Formula; Case; Theory; Remark; Result
interstitial-type H defect near the interface of a monoclinic HfO2(001) layer on non-crystalline SiO2; 0.6 Å into the monoclinic HfO2 from interface 2, bonded to 1 O at charge +2, bonded to 1 Hf + 1 Si at charge -1; TASK; "one site in one model; a lower state of another sort isn't counted; the H stays a proton, with its electrons on the stack's own atoms; its depth differs with its charge; the same calculation in HSE06 missed its lab check"; "effective Hubbard correlation energy U of the defect at charge +1 5.13 eV; effective Hubbard correlation energy U of the defect at charge 0 -2.07 eV"
O interstitial in amorphous In-Ga-O (In:Ga = 1:1); at a site where it rests at charge 0 as a peroxide ion, with O bonded to In at 2.17 Å, In at 2.19 Å, and O bonded to Ga at 1.96 Å, Ga at 2.20 Å, In at 2.29 Å; HSE06 (relaxed in HSE06); "a learned potential made the glass; not checked against measurements, and a related check on crystals missed; one site in one model"; effective electron–electron correlation energy U -1.07 eV
STHs (O-O peroxide defect, q = +2) in a-In-Zn-O (In/Zn = 1/2); residing within a few Å of an O atom with states at the top of the valence band, original first shell: Zn at 1.87, 1.90 and 1.92 Å; HSE06 (relaxed in HSE06); "a learned potential made the glass; not checked against measurements, and a related check on crystals missed; one site in one model"; effective electron–electron correlation energy U -0.67 eV
N on O's site in amorphous In-Ga-Zn oxide (In:Ga:Zn = 2:3:1); at an O site originally bonded to Ga at 1.83 Å, Ga at 1.87 Å, In at 2.16 Å; DFT-r2SCAN; "a learned potential made the glass; not checked against measurements, and a related check on crystals missed; a single hole may be bound too weakly; one site in one model"; effective electron–electron correlation energy U 0.09 eV
V_Si near the fully strained Si0.5Ge0.5/Si(001) heterointerface; 3.5 Å from interface 1 on the Si0.5Ge0.5 side, at a site with 2 Ge and 2 Si nearest neighbours; DFT-HSE06; "one site in one model; this method missed its lab check"; effective Hubbard correlation energy U of the defect at charge -1 0.14 eV
N_O defect in a-In-Ga-Zn-O with a cation ratio of In:Ga:Zn = 1:1:4; original O-site coordination: 1 Ga + 2 Zn at 1.82, 1.90 and 1.94 Å, respectively; DD-PBE0; "a learned potential made the glass; not checked against measurements, and a related check on crystals missed; a single hole may be bound too weakly; one site in one model"; effective electron–electron correlation energy U 0.41 eV
O interstitial in amorphous In-Ga-O (In:Ga = 1:2); site hosting a peroxide anion at net defect charge 0, cation–O distances 1.83 Å (Ga) and 2.26 Å (In) for one atom, 2.14 and 2.45 Å (both In) for the other; DFT-r2SCAN; "a learned potential made the glass; not checked against measurements, and a related check on crystals missed; a single hole may be bound too weakly; one site in one model; includes a lasting rearrangement of the glass"; effective electron–electron correlation energy U -0.13 eV
O interstitial defect in amorphous InGaZnO4, cooling rate = 270 K/ps; at a site where it rests at charge 0 as a peroxide ion, with O bonded to In at 2.17 Å, In at 2.23 Å, In at 2.24 Å, and O bonded to Ga at 1.90 Å, In at 2.25 Å; DFT-HSE06; "a learned potential made the glass; not checked against measurements, and a related check on crystals missed; a single hole may be bound too weakly; one site in one model; a lower form of another sort isn't counted"; effective electron–electron correlation energy U -0.84 eV
missing O atom near the interface of amorphous ZrO2 with amorphous Al2O3; distance to interface 1 = 5.7 Å, in a-ZrO2, Zr coordination number 3; DFT-r2SCAN; "one site in one model; a lower structure may be missing; the same calculation in HSE06 missed its lab check"; effective Hubbard correlation energy U of the defect at charge +1 0.23 eV
interstitial O in amorphous In-Ga-Zn oxide (In:Ga:Zn = 3:1:1); at a site where it rests at charge 0 as a peroxide ion, with O bonded to In at 2.23 Å, In at 2.26 Å, and O bonded to In at 2.08 Å, Ga at 2.14 Å; DFT-r2SCAN; "a learned potential made the glass; not checked against measurements, and a related check on crystals missed; a single hole may be bound too weakly; one site in one model"; effective electron–electron correlation energy U -0.61 eV
amorphous In2O3 with one O atom replaced by N; in place of an O atom that was bonded to four In atoms at 2.06, 2.13, 2.21 and 2.44 Å; DD-PBE0; "a learned potential made the glass; not checked against measurements, and a related check on crystals missed; a single hole may be bound too weakly; one site in one model"; effective electron–electron correlation energy U -0.63 eV
O interstitial in amorphous Ga-Zn-O (Ga:Zn = 1:5); site optimized at q = 0 to a peroxide unit, with Zn neighbors 1.93 and 2.08 Å from one O and 1.94 and 1.98 Å from the other; HISS; "a learned potential made the glass; not checked against measurements, and a related check on crystals missed; a single hole may be bound too weakly; one site in one model; includes a lasting rearrangement of the glass; a lower form of another sort isn't counted"; effective electron–electron correlation energy U -1.59 eV
O interstitial in amorphous In-Ga-Zn-O (In:Ga:Zn = 2:1:3); at a site where it rests at charge 0 as a peroxide ion, with O bonded to Zn at 1.99 Å, Zn at 2.01 Å, Zn at 2.41 Å, and O bonded to Zn at 2.05 Å, Zn at 2.18 Å, In at 2.27 Å; DFT-HSE06; "a learned potential made the glass; not checked against measurements, and a related check on crystals missed; a single hole may be bound too weakly; one site in one model; includes a lasting rearrangement of the glass"; effective electron–electron correlation energy U -0.54 eV
N-for-O substitution in amorphous In-Ga oxide with 3 In to every 1 Ga; O site with Ga–O = 1.91 Å and In–O = 2.20, 2.21, 2.33 Å before defect formation; DFT-HSE06; "a learned potential made the glass; not checked against measurements, and a related check on crystals missed; a single hole may be bound too weakly; one site in one model"; effective electron–electron correlation energy U -1.33 eV
Si vacancy near the SiO2/Si(001) interface (model 3); Si side of interface 2, 4.8 Å in, site bound to 4 Si; TASK; "one site in one model; a nearby site is lower; a lower state of another sort isn't counted; not converged with the cell's size; the same calculation in HSE06 missed its lab check"; effective Hubbard correlation energy U of the defect at charge +1 0.22 eV
missing O atom near the interface of amorphous HfO2 with amorphous InGa3Zn2O8; site with 2 Hf and 1 Zn neighbors in amorphous HfO2, 0.9 Å away from interface 2; DFT-r2SCAN; "one site in one model; not converged with the cell's size; a lower structure may be missing; the same calculation in HSE06 missed its lab check"; effective Hubbard correlation energy U of the defect at charge +1 -0.75 eV
H interstitial near the amorphous HfO2/amorphous Al2O3 interface; 1.9 Å inside a-Al2O3 from interface 2, coordinated by 1 O (q = +1) or 2 Hf (q = -1); DFT-r2SCAN; "one site in one model; the H stays a proton, with its electrons on the stack's own atoms; its depth differs with its charge; the same calculation in HSE06 missed its lab check"; effective Hubbard correlation energy U of the defect at charge 0 -2.02 eV
interstitial O2 molecule in amorphous In-Ga-Zn oxide (In:Ga:Zn = 3:2:1); adjacent to a void, where the charge 0 state is a triplet O2 molecule with one O bound to In (2.39 Å) and one bound to no metal; DFT-r2SCAN; "a learned potential made the glass; not checked against measurements, and a related check on crystals missed; one site in one model"; effective electron–electron correlation energy U 0.16 eV
Ga vacancy near the interface of Al2O3 on GaN(0001); 4.2 Å deep in GaN from interface 2, the N-polar (000-1) face of GaN in contact with Al2O3, 4-fold N coordinated; DFT-HSE06; "one site in one model; this method missed its lab check"; "effective Hubbard correlation energy U of the defect at charge -1 0.37 eV; effective Hubbard correlation energy U of the defect at charge -2 0.39 eV"
missing O atom near the interface of amorphous Al2O3 with amorphous InGaZn4O7; d = 6.7 Å from interface 2 into a-InGaZn4O7, first shell 1 Ga / 1 In / 1 Zn; DFT-HSE06; "one site in one model; not converged with the cell's size; a lower structure may be missing; this method missed its lab check"; effective Hubbard correlation energy U of the defect at charge +1 -0.53 eV
interstitial H near the interface of Si4O5N2 on Si(001); 2.4 Å into the Si from interface 1, bonded to 2 Si at charge +1, bonded to 1 Si at charge -1; DFT-HSE06; "one site in one model; its depth differs with its charge; this method missed its lab check"; effective Hubbard correlation energy U of the defect at charge 0 -0.31 eV
C_Si near the 4H-SiC(1-100)/SiO2 interface; 1.1 Å into the 4H-SiC from interface 1, at a site bonded to 3 C + 1 O; DFT-r2SCAN; "one site in one model; includes a wider rearrangement of the stack; its rebonding leaves an atom further out short of a bond; the same calculation in HSE06 missed its lab check"; effective Hubbard correlation energy U of the defect at charge +1 0.00 eV
vacant Si site near the boundary between Si3N4 and a Si(001) substrate; Si side of interface 2, 3.8 Å in, site bound to 4 Si; TASK; "one site in one model; includes a wider rearrangement of the stack; the same calculation in HSE06 missed its lab check"; effective Hubbard correlation energy U of the defect at charge -1 0.68 eV
N_O defect in a-In-Ga-Zn-O with a cation ratio of In:Ga:Zn = 1:2:1; at an O position whose bonds measured 1.84 and 1.87 Å to Ga and 2.33 Å to Zn before the defect was introduced; DFT-r2SCAN; "a learned potential made the glass; not checked against measurements, and a related check on crystals missed; a single hole may be bound too weakly; one site in one model"; effective electron–electron correlation energy U 0.71 eV